DFT results

r2SCAN run on Mn1 Ru1(111) surface in Pm-3m, top layer half a layer of Ru, then Mn finished: surface energy = 2.74 J/m2
r2SCAN run on Ca8 In3(100) surface in P-1, top layer Ca, then Ca and Ca2In2 finished: surface energy = 0.67 J/m2